Q: What does PBE give for iron palladium (FePd) (space group #166) (alternating spin-up and spin-down (10-11) planes) (remark: doubtful: it includes the strain energy of another functional's geometry)?
A: The E − EFM (reference started ferromagnetic) is 152.9 meV per Fe atom.

Task: estimate the PBEsol result for ordered K0.5Na0.5Fe2As2 (space group #65) (without spin polarization) (remark: doubtful: it includes the strain energy of another functional's geometry).
Answer: E − EFM (reference started ferromagnetic) 36.55 meV per Fe atom

Task: estimate the r2SCAN result for Fe3Sn (space group #194) (without spin polarization) (remark: doubtful: it includes the strain energy of another functional's geometry).
Answer: E − EFM (reference started ferromagnetic) 1020 meV per Fe atom

Task: estimate the MS2 result for CFeO2Sr (space group #123) (alternating spin-up and spin-down (110) planes) (remark: doubtful: it includes the strain energy of another functional's geometry).
Answer: E − EFM (reference started ferromagnetic) -113.8 meV per Fe atom